First-principles data

Experiment gives HfC (phase not stated) a mean surface energy of 1.825 J/m² (1773 K, multiphase equilibrium). DFT (PBEsol) predicts that rocksalt HfC(110) (Fm-3m) (8.1 Å film) (remark: doubtful: it includes the strain energy of another functional's geometry) has a surface formation energy of 3.93 J/m^2.

SevenNet-l3i5 (machine-learned potential) predicts that the (10-11) surface of ilmenite-type NaNbO3 (R-3) (8.9 Å film) has a surface formation energy of 0.62 J/m^2.